First-principles data

tetragonal AgAlMg₂Te₄ [No. 121] by r2SCANh => volume 32 Å³ per atom
cubic AlCMn₃ [No. 221] by r2SCAN, from the optical spectrum => plasma energy of the free electrons 2.28 eV
rhombohedral Ba₃O₉W₂ [No. 167] by r2SCANh (remark: without LO-TO splitting) => top optical phonon 884 cm⁻¹
Magnéli phase O₁₁V₆, (001) facet by r2SCAN+rVV10 => surface energy 1.3 J/m²
monoclinic AlAsSeZn [No. 9], temperature: 300 by Boltzmann equation in r2SCAN+rVV10 => mean lattice thermal conductivity in r2SCAN with dispersion forces at 300 K 11.4 W/(m K), lattice thermal conductivity in its worst direction at 300 K by the Boltzmann equation in r2SCAN 10.30 W/(m K), ratio of the best direction's lattice thermal conductivity to the worst's at 300 K by the Boltzmann equation in r2SCAN 1.22, mean width of the phonons, as a share of their frequency, at 300 K by the Boltzmann equation in r2SCAN 1.08 %, share of the lattice thermal conductivity that is tunnelling between modes at 300 K by the Boltzmann equation in r2SCAN 0.90 %
triclinic Cr₄Mn₅O₁₂ [No. 2] by r2SCAN+U => bulk modulus 177 GPa
tetragonal Pd₂SSe [No. 77] by r2SCAN meta-GGA => energy of formation -0.4 eV per atom
rhombohedral InSb₂Se₄ [No. 166] by r2SCAN+rVV10 => shear modulus 10 GPa, Young's modulus 28 GPa
TlYSe2 [R-3m] by r2SCAN+rVV10 => lattice thermal conductivity in its best direction at 300 K by the Boltzmann equation in r2SCAN 1.98 W/(m K)
tetragonal perovskite O₃PbTi by r2SCAN meta-GGA => calculated least direct gap 3.15 eV
orthorhombic Cu₂GePt₅ [No. 55] by r2SCAN, with independent particles => film's extinction coefficient k at 248 nm 1.91, film's refractive index n at 248 nm 1.81
C14 Be₂W [No. 194] by r2SCAN meta-GGA => shear modulus 186 GPa, Young's modulus 439 GPa